Ag2Si3 [P-3m1], on the lattice of Pt2Si3 by SCAN => DOS near E_F (about ±0.2 eV) 0.373 states/eV per atom
Ti5Ni3Pd3Al [Imm2], at 3 GPa by DFT (PBEsol) => atomic volume 14 Å3/atom
La2Rh4CoBi3 [P-4m2] by r²SCAN+SOC => total magnetic moment per atom 0.2 Bohr magnetons per atom
Cs2Na2Mg4Sb3As [I4mm] by DFT-LDA => electron effective mass 0.11 m_e